DFT results

Calculations on a Cl atom (bonded to 3 Ir of the surface) of adsorbed atomic Cl on pristine Ir(111) (surface concentration Γ = 0.98 nm⁻²) with RPBE ΔSCF on r²SCAN+rVV10 geometries (remark: not checked against measurements) yield a ΔBE(Cl 2p3/2) vs. Cl bonded to H in HCl(g) (adsorbate-free surface work function Φ added) of -3.12 eV.